| Crystal | Space group | Case | Method | Result |
|---|---|---|---|---|
| Nb₄Mn₂Na₂O₁₃ | C2/m | - | DFT-r2SCAN | highest spin moment of any atom 4.490 μB |
| MgCdSSe | P3m1 | +2.4% uniaxial strain along [11-20] | PBEsol+D3(BJ) | calculated bandgap energy 1.53 eV |